| Compound | Space group | System | Theory | Charge-state transition level (2+/+) referenced to the VBM [eV] | Charge-state transition level (2+/+) under the CBM [eV] | Charge-state transition level (+/0) referenced to the VBM [eV] | Charge-state transition level (+/0) under the CBM [eV] | Charge-state transition level (0/-) referenced to the VBM [eV] | Charge-state transition level (0/-) under the CBM [eV] |
|---|---|---|---|---|---|---|---|---|---|
| BaAl2Te4 | P4/nbm | interstitial Te | r2SCAN+rVV10 with HSE06 band edges | 1.22 | 1.03 | 1.23 | 1.03 | 1.80 | 0.45 |